{"compound": "InGa3Se4 (indium gallium selenide)", "space_group": "P3m1", "method": "PBE+D3(BJ)", "lowest optical-branch frequency at the BZ center (negative for an imaginary mode) [cm^-1]": 18.13}